Calculated properties

Crystal, Space group, Case, measured, Method, Computed energy band gap [eV]
Cs4ZnAs2, #166, -, -, r2SCAN+rVV10, 1.01
Si2O3(SO4), C2, -, -, HSE06, 7.41
AgSbP2Se6, #163, NM calculation, -, r2SCAN, 1.43
MgTi10H8, R-3m, -, -, PBE, 0.00
orthorhombic Ni2Ge, -, NM calculation, -, r2SCAN, 0.00
TiNF, #59, -, -, HSE06, 1.72
2H-WSe2, -, -, band gap 1.2 eV (n-type), HSE06, 1.89
NaRhCd3, #164, -, -, HSE06, 0.00